* the reaction Mo(cyclo[C(CH2CH2)CHCHCHCH])* → Mo* + cyclo[C(CH2CH2)CHCHCHCH]* on Mo(110): RPBE//rev-vdW-DF2 (remark: this method puts whole depositions too far uphill) energy change of the surface reaction, each species adsorbed on its own -0.34 eV
* amorphous SiO2 with 4.1 OH/nm², reaction CoCp(CO)2 → Co(C5H5)(CO)* + CO (CoCp(CO)2 = dicarbonyl(cyclopentadienyl)cobalt), 1.45 nm² surface unit cell: HSE06-D3(BJ)//r2SCAN+rVV10 (remark: not checked against measurements; one patch of a glass that a learned potential made; the slab has a lower form) reaction energy from the separated reactants to the adsorbed products 0.97 eV, overall reaction energy, separated reactants to separated products 1.17 eV, energy of desorption of the volatile product 0.19 eV
* CHCCHC_ad → 2 CHC_ad on Ru(10-15): r2SCAN+rVV10//rev-vdW-DF2 (remark: not checked against measurements) energy change of the surface reaction, each species adsorbed on its own -1.12 eV
* SiClI2* decomposition to SiClI* + I* on the Si termination of C49-TiSi2(021) in the a < c < b cell setting: optB88-vdW//rev-vdW-DF2 (remark: not checked against measurements; the surface itself rearranges; an adsorbate has partly split) energy change of the surface reaction, each species adsorbed on its own -0.61 eV
* *CH2CCHCH + *O → *CH2CCHC + *OH on Rh(111): r2SCAN+rVV10//rev-vdW-DF2 (remark: not checked against measurements; the slab's lower magnetic state isn't used) energy change of the surface reaction, each species adsorbed on its own 0.20 eV
* otherwise clean Si(001)-2×1, calculated in a cell of four dimers, reaction Cl* + H* → HCl(g) (recombinative desorption) at the two atoms of one dimer (Si-Cl and Si-H), surface cell area 1.18 nm²: HSE06-D3(BJ)//r2SCAN+rVV10 (remark: not checked against measurements) energy of reaction to the separated products 2.85 eV
* the reaction CCHCHCHCO* → CCHCCHCO* + H* on Co(0001): rev-vdW-DF2 (remark: not checked against measurements) energy change of the surface reaction, each species adsorbed on its own 0.07 eV
* bare tungsten(110), reaction HfCl4 → HfCl3* + Cl* at a full inhibitor layer of methanesulfonic acid (bound by MeSO3H → CH3SO3* + ½ H2; 6.1 per nm²), 1.48 nm² surface unit cell: optB88-vdW//r2SCAN+rVV10 (remark: not checked against measurements; a product has no bond to the surface, and might desorb; includes a rearrangement of the surface; the inhibitors move aside, over an unknown barrier) reaction energy from the separated reactants to the adsorbed products -1.31 eV
* amorphous Ta2O5 with 4.7 OH/nm², reaction MoCl5 → MoCl4* + Cl* at a full inhibitor layer of aniline (bound by aniline + OH* → C6H6N* + H2O; 3.9 per nm²), 1.27 nm² surface unit cell: r2SCAN+rVV10 (remark: not checked against measurements; one patch of a glass that a learned potential made; other bonds change too; the slab has a lower form) reaction energy from the separated reactants to the adsorbed products 0.34 eV
* *CH3CH2OH + *Cl → *CH3CH2O + *HCl on Ir(111): optB88-vdW//rev-vdW-DF2 (remark: not checked against measurements) energy change of the surface reaction, each species adsorbed on its own 1.22 eV
* reaction Ta((CH3)3CN)(N(CH3)2)2(NH)* → Ta((CH3)3CN)(N(CH3)2)2N* + H* on N-terminated ε-TaN(10-11): rev-vdW-DF2 (remark: this method puts whole depositions too far uphill) energy change of the surface reaction, each species adsorbed on its own -0.91 eV
* CH2C(ads) → CHC(ads) + H(ads) on Al-terminated RuAl(100): rev-vdW-DF2 (remark: not checked against measurements) energy change of the surface reaction, each species adsorbed on its own 0.17 eV